DFT results

Calculations on BaBi2As (C2/m) with GAM yield a density of states within about 0.4 eV of the Fermi level of 0.318 states/eV per atom.
With r2SCAN, we obtain for a Pb dopant on a Ga site in PtPdAgGa (P4mm) (substitution level 1/8) a density of states within about 0.4 eV of the Fermi level of 0.270 states/eV per atom.
With PBEsol+D3(BJ), we obtain for the (100) face of BaAl2S4 (barium thioaluminate) (I422) (3.8-Å-thick slab) an ionization potential of 5.70 eV.
Calculations on the (100) surface of Ga3Al2P3Sb2 (Imm2) (4.0 Å film) with HISS yield an electron affinity of 3.63 eV.
With LDA, we obtain for Bi2Sb4STe8 (Cm) (remark: doubtful: it includes the strain energy of another functional's geometry) a formation energy of -0.16 eV per atom.
Calculations on YLuCl2Br4 (C2) with LAK (remark: doubtful: it includes the strain energy of another functional's geometry) yield an energy of mixing from YClBr2 and LuClBr2 in the C2/m structure of 0.527 meV/atom.
Calculations on the (101) face of V3W2Al (P4/mmm) (11.7-Å-thick slab) with OFR2 (remark: doubtful: it includes the strain energy of another functional's geometry) yield a surface energy of 3.14 J/m².
Calculations on the (311) face of BaSr (Fd-3m) (11.5-Å-thick slab) with HSE06 yield a density of states within about 0.2 eV of the Fermi level of 1.296 states/eV per atom.
With MACE-MPA-0 (machine-learned potential), we obtain for NbRu3Co2Al4 (P4mm) a bulk modulus of 188 GPa.
With HISS, we obtain for an Au dopant on a Si site in CsCl-type ruthenium monosilicide (Pm-3m) (substitution level 1/16) a density of states within about 0.4 eV of the Fermi level of 0.158 states/eV per atom.
Calculations on a Ge dopant on a B site in BaBF5 (Pmn2_1) (substitution level 1/4) with PBEsol yield a calculated widest gap near the Fermi level of 3.855 eV and a calculated gap between filled and empty levels of 0.906 eV.
With PET-OMat-S (machine-learned potential), we obtain for Ti6NbVCo8 (I4/mmm) a volume of 13.3 Å³ per atom.